DFT results

We ran r2SCAN on MnPt2(107) [#139] and found that its work function is 5.0 eV.